Simulation summary

1. wurtzite AlN alloyed with Mg and Ta at 25% and 12.5% of the cation sites, respectively, (0001) film, εxx = εyy = -2%, single SQS cell (Al₃₀Mg₁₂Ta₆N₄₈), single ferroelectric domain: DFT (r2SCAN) (remark: not checked against measurements) piezoelectric modulus e33 1.41 C/m², piezoelectric modulus e31 -0.64 C/m², piezoelectric modulus e15 -0.41 C/m², clamped-film piezoelectric coefficient e31,f -1.18 C/m²
2. prereaction complex for the ligand exchange ScBr₃(g) + SiH₃N(CH₃)₂(g) → Sc(N(CH₃)₂)Br₂(g) + SiH₃Br(g), total electron spin 0: ωB97X-D3(BJ) r_Sc–Br (bond cleaved in the reaction) 2.45 Å, Mayer bond order of the Sc–Br bond broken in the reaction 1.01, r_Si–N (bond cleaved in the reaction) 1.80 Å, Mayer bond order of the Si–N bond broken in the reaction 0.83, d(Sc–N) for the bond formed by the reaction 2.21 Å, scandium-nitrogen bond order from Mayer analysis for the bond that the reaction forms 0.45
3. (121) twin boundary in TiSi₂ with the C54 structure, axes labelled shortest to longest as a, b, c: DFT-PBEsol (remark: not checked against measurements) work of separation 2.89 J m-2
4. alpha-Al2O3 in R-3c, interstitial Mo, in its lowest form at each charge: hybrid DFT (HSE06) (remark: not checked against measurements) defect relaxation volume in charge state +2 at EF = E_VBM 19.4 Å3, trace of the relaxation volume tensor for q = +2, EF at the CBM 35.8 Å3
5. Ta₅Ga₃ in I4/mcm, relaxed using the r2SCAN functional: PBEsol + Boltzmann transport with a constant mean free path (remark: not checked against measurements) orbital MR (B ⊥ I, Bλ = 100 T nm, three-axis average) 3.8 %, orbital MR (B ⊥ I, Bλ = 1000 T nm, three-axis average) 66 %, longitudinal orbital MR (three-axis average, field × mean free path = 100 T nm) 1.8 %, longitudinal orbital MR (three-axis average, field × mean free path = 1000 T nm) 26 %
6. bare W(110), N atom (bonded to 2 C, and to 2 W of the surface) of intact adsorbed imidazole, coverage 0.88 per nm²: r2SCAN+rVV10 shortest N–C bond 1.43 Å, longest N–C bond 1.46 Å, length of the shortest bond from nitrogen to surface tungsten 2.14 Å, longest N–W(surf) bond length 2.27 Å, height h above the top non-H atom of the adsorbate-free slab 1.7 Å
7. the reaction BOC(CH3)(CHC(CH3)(O))* → acac* + B* on Mo(321), acac: acetylacetonate: harmonic transition-state theory on optB88-vdW//rev-vdW-DF2 (remark: the same calculation in rev-vdW-DF2 missed its lab check on barriers) 200 °C forward rate constant, log10(k/s⁻¹) 6.9, 300 °C forward rate constant, log10(k/s⁻¹) 7.9, 400 °C forward rate constant, log10(k/s⁻¹) 8.7, log10 of the reverse reaction rate per site in s⁻¹ at unit coverages and 300 °C 6.5
8. gas-phase reaction HfCpCl3 + SiH(OSiH3)3 → Hf(Si(OSiH3)3)CpCl2 + HCl, second reactant: a molecular model of a hydride; surface modeled: silica: ωB97X-D3(BJ) ΔS_rxn at 298 K and 1 bar -37.1 J/(mol K), ΔZPE of reaction -7.6 kJ mol⁻¹